According to DFT-r2SCAN, an In atom (neighbours O at 2.02, 2.04, 2.16, 2.21 and 2.41 Å; nearest metal Ga at 3.11 Å; 4.9 Å from the defect) at an O vacancy (charge +1; the missing O was bonded to 1 In and 3 Zn; nearest metals In at 2.1 Å, Zn at 2.1 Å, Zn at 2.4 Å, Zn at 3.0 Å and Zn at 3.1 Å) in amorphous InGaZnO4 with a low mass density of 4.75 g cm⁻³ (remark: a learned potential made the glass; it may ionize in a larger cell; this form is never the stable one in HSE06) has a s contribution to the local spin moment in the PAW sphere of 0.004 electrons, a p component of the local spin magnetization in the PAW sphere of 0.003 electrons and a net spin of d character in the atom's projector augmented-wave sphere of 0.001 electrons.